{"compound": "Ni₃Fe₇", "system": "slab cut parallel to the (100) plane, roughly 13 Å in thickness, a {110} face of the cubic parent, outermost iron substituted with cobalt", "method": "DFT-HSE06", "workfunction [eV]": 4.3}
{"compound": "CuZrGe", "space_group": "I4/mmm", "method": "DFT-r2SCAN", "lattice parameter a [Å]": 3.804, "lattice parameter c [Å]": 13.54}